Calculated properties

amorphous InGaZnO_x (In/Ga/Zn molar ratio 4/1/1), 12 Ga atoms, quenched structure 6, no defects by LAK on r²SCAN geometries (remark: such values missed their lab check; a learned potential made the glass) => mean absolute C_Q(⁷¹Ga) (all sites) 18.0 MHz, mean absolute ⁷¹Ga quadrupolar coupling constant C_Q over the 9 sites coordinated by 4 O atoms 18.8 MHz, mean absolute ⁷¹Ga quadrupolar coupling constant C_Q over the 3 sites coordinated by 5 O atoms 15.5 MHz
amorphous GeO2, one HF molecule, at one cell's lowest site, centred 2.43 Å from the nearest atom of the undisturbed glass, closest contact H to O 1.50 Å by r²SCAN+rVV10 (remark: not checked against measurements; a learned potential made the glass) => solution energy (relative to the free gas, negative if bound) -0.70 eV, solution-energy zero-point correction ΔE_ZPE 0.08 eV